We ran r2SCAN+rVV10 on a single copper adatom on silver (111) subjected to 3% in-plane biaxial compression and found that its nearest-neighbor Ag distance at the lowest-energy site is 2.53 Å, its adatom z coordinate at its ground-state site, with the clean surface's topmost atom at z = 0 is 1.91 Å, its Bader charge in the most favourable adsorption site is 0.07 e, its absolute value of the Hirshfeld-projected spin moment on the adatom, most stable site is 0.00 Bohr magnetons and its hcp-hollow energy minus fcc-hollow energy is 0.005 eV.